Computed values

r2SCAN meta-GGA predicts that the P21/c monoclinic phase of HfO₂ with Er dopants at 6.25% of cation sites and charge-neutralizing O vacancies at 1.56% of sites (on a (001) polar-phase template at +2% epitaxial strain, in its own energetically favored orientation, one Hf₃₀Er₂O₆₃ quasirandom configuration) (remark: not checked against measurements) has a total energy relative to the ferroelectric orthorhombic (Pca2_1) film of -85.6 meV per formula unit.
r2SCAN+rVV10 gives the reaction Si-OH + HBr → Si-Br + H2O of one molecule with one Si-OH bond in a-SiO₂ (1 OH per 6 Si, Si₃₆O₇₅H₆ supercell) (at a representative 1.61 Å Si–O bond, with the attacked Si coordinated by 4 O, and the leaving O by 1 H and 1 Si at 125° to that bond) (remark: barely checked against measurements; the glass is a bond-switching model; probably about 0.2 eV too low, to judge by coupled cluster on molecules; a higher saddle may lie on the way) a transition-state energy relative to the gas-phase molecule and pristine glass of 1.05 eV and an E_act with respect to the molecule's most favorable state next to the bond of 1.41 eV.
rev-vdW-DF2 gives BH₂I(a) → BH₂(a) + I(a) on the Mo(111) facet (remark: not checked against measurements) a reaction energy E_rxn, non-interacting separate adsorbates of -3.83 eV.
PBEsol on HSE06 geometries predicts that the Ti_{Mg}–Li_{Mg} complex in MgO (magnesium monoxide) (Fm-3m, cubic) (charge 0, spin 1/2, about Cs symmetry, nucleus: O with 1 Ti at 2.05 Å, 4 Mg at 2.06 to 2.11 Å and 1 Li at 2.21 Å, 2.05 Å from the atom with the most spin) has a ¹⁷O isotropic hyperfine coupling constant of 2.66 MHz, an anisotropic ¹⁷O hyperfine coupling constant b (A∥ = a + 2b) of -5.07 MHz, a nuclear quadrupole coupling constant of ¹⁷O of -0.88 MHz and a Voronoi spin population of the atom of 0.034 electrons.
r2SCAN meta-GGA predicts that the O_{P}–N_{P} complex in zinc-blende gallium monophosphide (q = +1) (remark: such values missed their lab check, which had only other elements; one k-point can split like atoms by about 0.3 eV) has an initial-state shift in Ga 2p core-electron binding energy (ΔCEBE) from its perfect-crystal value, for a single atom 3.8 Å from the defect center of 0.79 eV, an initial-state shift in Ga 2p core-electron binding energy (ΔCEBE) from its perfect-crystal value, for a single atom 4.1 Å from the defect center of 0.67 eV, a ΔEB(P 2p) relative to the perfect crystal (initial state, mean of 2 atoms 4.9 Å from the defect centre) of 0.18 eV, a ΔEB(P 2p) relative to the perfect crystal (initial state, mean of 2 atoms 5.2 Å from the defect centre) of 0.23 eV and an initial-state shift in P 2p core-electron binding energy (ΔCEBE) from its perfect-crystal value, for a single atom 5.7 Å from the defect center of 0.16 eV.
HSE06 on r2SCAN geometries gives an In atom (with a share of the trapped electrons; neighbours O at 2.25, 2.30, 2.31, 2.40 and 2.64 Å; nearest metal Zn at 3.27 Å; 2.5 Å from the defect) at an O vacancy holding one H (charge -1; as H on metal; the missing O was bonded to 1 In, 1 Ga and 1 Zn; nearest metals Zn at 2.2 Å, Ga at 2.2 Å, In at 2.5 Å, Ga at 2.8 Å and Zn at 3.1 Å) in amorphous InGaZnO_x (In/Ga/Zn molar ratio 1/4/1) (remark: such values missed their lab check, which had only other elements; a learned potential made the glass; it may ionize in a larger cell; metals trap two of the electrons, and in HSE06 such forms are almost never as stable as charge +1) an indium-115 quadrupolar coupling C_Q of 176 MHz and a quadrupolar asymmetry parameter ηQ of 0.41.
PBEsol on rescaled r2SCAN geometries predicts that a freestanding 3.02 nm (0001) film of MoP (molybdenum monophosphide) (P-6m2, hexagonal) (19 atomic layers, Mo-terminated on both sides, ordered H adlayer of 5.5 atoms/nm² on the top surface, T = 300 K, transport along [1-100]) (remark: not checked against measurements) has a G_ball/W of 22.7 G₀/nm, a Sharvin conductance per unit cross section GSh/A of 0.585 ×10¹⁵ S/m², a conductance per unit cross section relative to bulk in the ballistic limit of 0.944, an electrical conductivity normalized to the bulk value for the same constant relaxation time of 0.633 and a ballistic conductance ratio G/G_clean (same crystallographic direction) of 0.932.
DFT (PBEsol) predicts that the band of the bend of CH bonded to two C and Pt (mixed with the C-C stretch of CH bonded to two C and Pt; the 2nd highest in wavenumber of 4 such; one mode per cell) at the reacting site after the step Pt(MeCp)Me3 → C9H15Pt* + H* (Pt(MeCp)Me3 dissociates at a C-H bond of the ring's methyl) on adsorbate-free Ir(111) (computational cell 1.0 nm² in area) (remark: such values missed their lab check in r2SCAN+rVV10; the product may have lower forms) has a vibrational frequency in the harmonic approximation of 1035 1/cm.
rev-vdW-DF2 gives Ru(C6H6)(chd) adsorbed on Ru(10-15) precovered with 5.9 NH per nm² (1.69 nm² cell, chd: 1,3-cyclohexadiene) (remark: this method missed its lab check on clean surfaces; the layer rearranges into a higher form than its reference, and a lower one may exist; the search may have missed a lower arrangement of the layer) an adsorption energy E_ads (negative = bound) of -2.08 eV.
HISS gives the Al_{Hf}–Al_{Hf} complex in monoclinic hafnium(IV) oxide (N↑ − N↓ equivalent to 1 μB at q = +1 and 0 μB at q = 0) (remark: the same atoms are lower as another defect; such values missed their lab check) a full width at half maximum of the emission band at 0 K for electron capture at charge +1 of 0.59 eV.
r2SCAN meta-GGA predicts that an O atom (neighbours Ga at 1.91 Å (which has 4 O), Zn at 2.02 Å (4 O), In at 2.16 Å (6 O), In at 2.37 Å (6 O)) in amorphous In-Ga-Zn oxide (In:Ga:Zn = 3:2:1) (defect-free, quenched sample 7) (remark: not checked against measurements; a learned potential made the glass) has an O 1s binding energy shift without final-state effects, relative to the O average in the defect-free film of 0.53 eV.
RPBE on r2SCAN geometries gives V migration by the interstitial mechanism in Ti5Si3 (P63/mcm) (remark: not checked against measurements) a diffusion barrier along [001] of 0.39 eV, a 3D migration barrier of 2.03 eV and a solution energy at the highest saddle point, relative to bulk V of 2.84 eV.
HSE06 hybrid DFT predicts that a Pt_{Hf} center in HfZrO₄ (hafnium zirconate) (Pc, monoclinic) (polar orthorhombic phase, Hf and Zr in alternate (001) planes, charge -1, spin 1/2, about C1 symmetry, nucleus: O with 1 Pt at 2.07 Å, 2 Zr at 2.18 to 2.27 Å and 1 Hf at 2.26 Å, 2.07 Å from the atom with the most spin) has a ¹⁷O isotropic hyperfine coupling constant of -8.15 MHz, an anisotropic ¹⁷O hyperfine coupling constant b (A∥ = a + 2b) of -2.35 MHz, a nuclear quadrupole coupling constant of ¹⁷O of -4.48 MHz, an electric field gradient asymmetry parameter of 0.29, a Voronoi spin population of the atom of 0.011 electrons and a spin-up minus spin-down s occupation in the atom's PAW sphere of 0.001 electrons.
rev-vdW-DF2 predicts that the reaction CN* → C* + N* on Al/Co-terminated CoAl(110) precovered with 3.3 I per nm² (slab area 0.91 × 10⁻¹⁴ cm² per cell) has a breaking C-N bond distance at the TS of 1.92 angstrom, an imaginary frequency of the transition state (magnitude, rigid slab) of 346 1/cm, a net Bader charge of the adsorbate at the transition state of -2.55 e and a zero-point vibrational energy correction to the forward reaction barrier of -0.05 eV.
LC-ωPBE-D3(BJ)/SMD//B3LYP-D4 gives the reaction in which HCl cleaves the Ti–N bond of Ti(OH)₃-NHTi(OH)₃, a model fragment of an oxidised titanium nitride surface, in an aqueous medium (3 additional explicit water molecules, 1 M preassociated etchant, incoming ligand binds to the metal first) (remark: this method missed its lab check; rough, as its top isn't a saddle; the metal has fewer neighbors than in many solids, so may react far more easily than its film; the metal may hold too few waters; ωB97M-V's barriers on metals are below measured ones; forms with a further bridge, which can be much lower, were left out) an activation free energy at 25 °C (largest rise from the reactants or any earlier minimum) of 26.6 kJ/mol and a log10 k (Eyring, per bond, k in s⁻¹, 25 °C, 1 M preassociated etchant) of 8.1.
r2SCAN+rVV10 gives (Nd, Al) co-substituted perovskite BaTiO₃ (1 Nd on Ba sites and 1 Al on Ti sites per 8 formula units) (single SQS, relaxed to zero stress) (remark: not checked against measurements) a relative energy ΔE referenced to 0.875 perovskite BaTiO₃ and 0.125 perovskite NdAlO₃ of 120.1 meV per formula unit.